First-principles data

## the gas-phase dissociative electron attachment e⁻ + SiHCl3 → SiCl3 + H⁻
r²SCAN-D4//ωB97X-D3(BJ) results
remark: not checked against measurements
thermodynamic energy threshold E_thr at 0 K: 3.00 eV

## gas-phase dissociative electron attachment e⁻ + Zn(OEt)2 → Zn(OEt)⁻ + OEt
PBE0-D3(BJ)//ωB97X-D3(BJ) results
remark: not checked against measurements; a structure keeps a stray imaginary mode
thermodynamic energy threshold E_thr at 0 K: 1.71 eV

## the gas-phase dissociative electron attachment e⁻ + HfCpBr → HfBr⁻ + Cp
r²SCAN-D4//ωB97X-D3(BJ) results
remark: not checked against measurements; a ground state's spin is unsure
thermodynamic energy threshold E_thr at 0 K: 3.98 eV

## the gas-phase dissociative electron attachment e⁻ + AsO2Cl → AsO2 + Cl⁻
PBE0-D3(BJ)//ωB97X-D3(BJ) results
remark: not checked against measurements
thermodynamic energy threshold E_thr at 0 K: -0.91 eV

## gas-phase dissociative electron attachment e⁻ + BCl2(Me-amd) → BCl2 + Me-amd⁻, Me-amd: N,N'-dimethylacetamidinato
PBE0-D3(BJ)//ωB97X-D3(BJ) results
remark: not checked against measurements
thermodynamic energy threshold E_thr at 0 K: 3.68 eV

## dissociative ionization of gaseous Mo(CO)(NH3) to Mo(CO)⁺ + NH3 + 2e⁻ by electron impact
PBE0-D3(BJ)//ωB97X-D3(BJ) results
remark: not checked against measurements
thermodynamic energy threshold E_thr at 0 K: 7.63 eV

## GaCl + H⁺ + 2e⁻ channel in the electron ionization of gas-phase GaHCl
CCSD(T)//ωB97X-D3(BJ) results
remark: not checked against measurements
thermodynamic energy threshold E_thr at 0 K: 14.53 eV

## ion-pair production in the gas phase (e + TiCl(NH2)2 → TiCl(NH2)⁺ + NH2⁻ + e)
r²SCAN-D4//ωB97X-D3(BJ) results
remark: not checked against measurements
thermodynamic energy threshold E_thr at 0 K: 10.58 eV

## gas-phase ion-pair formation e⁻ + SiMe2Br → SiMe2⁺ + Br⁻ + e⁻
ωB97M-V//ωB97X-D3(BJ) results
remark: not checked against measurements
thermodynamic energy threshold E_thr at 0 K: 7.44 eV

## gas-phase ion-pair formation e⁻ + GaMe3(PMe3) → GaMe2(PMe3)⁺ + CH3⁻ + e⁻
r²SCAN-D4//ωB97X-D3(BJ) results
remark: not checked against measurements
thermodynamic energy threshold E_thr at 0 K: 7.81 eV

## gas-phase dissociative ionization e⁻ + tBuCOOH → (CH3)3CCO2⁺ (as loosely held pieces) + H + 2 e⁻, parent molecule: pivalic acid
ωB97M-V//ωB97X-D3(BJ) results
thermodynamic energy threshold E_thr at 0 K: 10.22 eV

## the gas-phase dissociative electron attachment e⁻ + AlMe2(OPh) → AlMe(OPh)⁻ + CH3
r²SCAN-D4//ωB97X-D3(BJ) results
remark: not checked against measurements
thermodynamic energy threshold E_thr at 0 K: 1.97 eV